Calculated properties

Task: estimate the PBE0-D3(BJ)//ωB97X-D3(BJ) result for the gas-phase ion-pair formation e⁻ + GeH(CF3) → GeH⁺ + CF3⁻ + e⁻ (remark: not checked against measurements).
Answer: thermodynamic energy threshold E_thr at 0 K 8.90 eV

Q: What does r2SCAN-D4//ωB97X-D3(BJ) give for the gas-phase dissociative ionization e⁻ + MoCl4(PMe3) → MoCl4⁺ + PMe3 + 2 e⁻ (remark: not checked against measurements)?
A: The thermodynamic energy threshold E_thr at 0 K is 10.00 eV.